First-principles data

## HfCoGe₂ (P4/nmm)
mBEEF results
remark: doubtful: it includes the strain energy of another functional's geometry
enthalpy of formation: -0.51 eV/atom

## chalcopyrite CdSiAs₂
SOGGA results
enthalpy of formation: -0.07 eV/atom
experiment: formation enthalpy -74.5 kJ/mol